crystal & case & theory & remark & lg(A/s⁻¹) for desorption of the undissociated molecule, T = 250 °C & log10(k$_{des}$/s⁻¹) for molecular desorption at 150 °C & log10(k$_{des}$/s⁻¹) for molecular desorption at 250 °C \\
\hline
bare W(110) & tricarbonyl(cycloheptatriene)molybdenum adsorbed on a full inhibitor layer of 3-hexyne (bound by hexyne → C6H9* + ½ H2; 3.4 per nm²), less one molecule per cell,, 1.48 nm² cell & transition-state theory on r²SCAN+rVV10 & not checked against measurements; it binds more strongly between the inhibitors; with estimated vibrations & 21.6 & 9.4 & 11.8 \\